r2SCAN gives TiTaPt2 (P4/mmm) a formation energy of -0.80 eV per atom. r2SCAN predicts that tetragonal Sc4AsTe3 (#139) has a formation energy of -1.36 eV per atom. r2SCAN gives tetragonal Sr2MgPd4Si3 (#115) a formation energy of -0.73 eV per atom. r2SCAN+rVV10 predicts that monoclinic Cs5Pb2S4 (#12) has a formation energy of -1.03 eV per atom. r2SCAN+U gives Ca2FeAl2HSi4BO16 (P-1) a formation energy of -3.02 eV per atom. r2SCAN+rVV10 predicts that Tl4PbSe3 (I4/mcm) has a formation energy of -0.48 eV per atom. r2SCAN+rVV10 predicts that Y2ZnTe (R-3m) has a formation energy of -0.91 eV per atom. r2SCAN+rVV10 predicts that tetragonal Nd2Bi (#139) has a formation energy of -0.87 eV per atom. r2SCAN gives CsTlBeF4 (P21/m) a formation energy of -2.96 eV per atom. r2SCAN predicts that monoclinic La5Mg (#12) has a formation energy of -0.03 eV per atom. r2SCAN predicts that Rb3PrO3 (Imma) has a formation energy of -1.99 eV per atom. r2SCAN gives rhombohedral Sr2LaPt9 (#166) a formation energy of -0.88 eV per atom. r2SCAN+rVV10 gives tetragonal BiIn3Te4 (#139) a formation energy of -0.32 eV per atom. r2SCAN+rVV10 gives monoclinic C4H18B12 (#15) a formation energy of -0.12 eV per atom. r2SCAN+U+rVV10 predicts that CsBiVI6 (P312) has a formation energy of -0.84 eV per atom. r2SCAN gives orthorhombic FeInZrS3 (#63) a formation energy of -1.06 eV per atom.